Simulation summary

[r²SCAN] Nb2V2CN3 (100) (space group Imm2), film 7.2 angstroms in thickness: computed band gap = 0.00 eV
[r²SCAN] MgCu2-type ZrW2, neutral W-on-Zr antisite (W_Zr), 24 atoms/cell: mean outward shift of the defect site's first shell of neighbours = -0.018 Å, largest shift of a host atom = 0.021 Å
[PBE] Al6As5Sb (space group P3m1), Ge substituting for As (site 2 of 5), 1 in 20: lattice constant a = 4.101 Å, lattice constant c = 20.26 Å, mean distance from the doped site to its 4 nearest neighbours = 2.450 Å, change in volume per atom = -0.056 %
[PBEsol] InAlCTe (space group R3m): formation energy = 0.26 eV/atom
[PBE] zinc-blende CdTe (space group F-43m): lattice constant a = 6.619 Å, density = 5.497 g/cm³, mean distance to the nearest neighbour = 2.866 Å, shortest distance between two atoms = 2.866 Å; vs lab value: a = 6.481 Å (zincblende, 300 K), density = 5.87 g/cm³ (zincblende)
[PBE] RuNi (10-10) (space group R-3m), film 6.0 angstroms in thickness: density of states within about 0.2 eV of the Fermi level = 1.706 states/eV per atom
[PBEsol] Ti2GeSi3 (space group C2): density of states within about 0.4 eV of the Fermi level = 0.352 states/eV per atom
[LDA] Ag2TaNbO6 (11-20) (space group R-3), film 5.5 angstroms in thickness: ionization energy = 5.99 eV
[PBE0@PBE] WMoTe4 (space group Pmma), 2D sheet, 1-layer slab: computed smallest direct gap = 2.257 eV
[MACE-MPA-0 (machine-learned potential)] SiC (space group R-3m), (11-20) surface, 7.7 Å film: surface energy = 1.86 J/m2; vs lab value: SiC (hexagonal, P63mc): mean surface energy = 3 J/m²
[MACE-MPA-0 (machine-learned potential)] Y3ScSi6N8O6 (space group Cm): volume = 11.8 Å³/atom
[r²SCAN] BaSrZrTiO6 (space group F-43m): bulk modulus = 175 GPa
[bond-order (force field)] Cd4TeSe3 (space group P-43m): elastic Debye temperature = 181.7 K
[PBEsol] ScHfCu2 (110) (space group P4/mmm), film 6.8 angstroms in thickness: work function = 3.79 eV
[r²SCAN] InGa4N5 (space group I-4), neutral vacancy on the N sublattice (V_N) (next to 4 Ga), 30 atoms/cell: mean outward shift of the defect site's first shell of neighbours = -0.009 Å, largest shift of a host atom = 0.014 Å
[PET-OMat-S (machine-learned potential)] Hf3ZrN4 (space group C2/m) (remark: without LO-TO splitting): highest zone-center phonon frequency = 504 cm-1
[PBEsol] hcp Co (space group P63/mmc), (0001) surface, 7.9 Å film: mean distance to the nearest neighbour = 2.384 Å, distance between the film's outermost nuclei = 5.875 Å, shortest distance between two atoms = 2.384 Å
[revPBE] Ti5Si3 (space group P63/mcm), Ga substituting for Si, 1 in 12: density of states within about 0.4 eV of the Fermi level = 0.687 states/eV per atom
[PBE0@PBE] CdZnS2 (11-20) (space group R3m), film 4.0 angstroms in thickness: ionization energy = 7.24 eV
[AM05] LiOsO3 (space group R-3c): formation energy = -1.32 eV/atom
[PBE+D3(BJ)] VSn2PtS8 (space group P2), 2D sheet, N = 2 layers (remark: doubtful: the cells may differ in a second way, such as a distortion that only some of them made, so their differences needn't come from the stated change): work function = 5.83 eV
[optB86b-vdW] Nb2S5 (100) (space group C2), film 19.5 angstroms in thickness: electron affinity = 5.76 eV
[PBE] Nb2CN (space group Imm2): lattice constant a = 3.008 Å, lattice constant b = 5.737 Å, lattice constant c = 5.213 Å, density = 7.821 g/cm³, mean distance to the nearest neighbour = 2.234 Å, shortest distance between two atoms = 2.231 Å
[PET-MAD-S 1.6 (machine-learned potential)] In3Ga3Al2Sb8 (space group Cm): shear modulus (Hill average) = 23.88 GPa, Young's modulus (Hill average) = 60.99 GPa, highest zone-centre vibration of the computed cell = 306.8 cm⁻¹, energy of mixing from Ga3AlSb4 and In3AlSb4 in the Amm2 structure = 11.97 meV/atom, Poisson's ratio (Hill average) = 0.277, Vickers hardness (empirical estimate) = 3.605 GPa
[LDA] Mo4SSe4Te3 (space group P3m1), neutral Se-on-S antisite (Se_S), 48-atom cell, chemical potentials of the pure elements (remark: doubtful: it includes the strain energy of another functional's geometry): formation energy = 0.44 eV
[SevenNet-l3i5 (machine-learned potential)] SnHfSi2O8 (space group P-1): formation energy = -2.48 eV/atom
[PBE] SnSi3 (space group P-4m2), neutral Si-on-Sn antisite (Si_Sn), 32 atoms/cell: mean outward shift of the defect site's first shell of neighbours = -0.180 Å, largest shift of a host atom = 0.180 Å
[r²SCAN] RuCuAl4 (100) (space group I422), film 8.9 angstroms in thickness: surface energy = 1.77 J/m2
[PBEsol] cubic Heusler Mn3Ga (110), film 4.0 angstroms in thickness (remark: not the ground state; doubtful: the cells may be in different spin or electronic states, so their differences needn't come from the stated change): density of states within about 0.2 eV of the Fermi level = 0.988 states/eV per atom
[PBE] cuprite Cu2O, Cl at the O position (Cl_O), 1 out of 8: computed widest gap near the Fermi level = 0.572 eV, computed gap between filled and empty levels = 0.000 eV; vs lab value: undoped Cu2O (cuprite, Pn-3m): band gap = 2.0 eV
[r²SCAN] Nb5VN6 (space group P-6): density of states within about 0.4 eV of the Fermi level = 0.212 states/eV per atom
[WC] TiTa2Co9 (space group Cmmm): computed band gap = 0.00 eV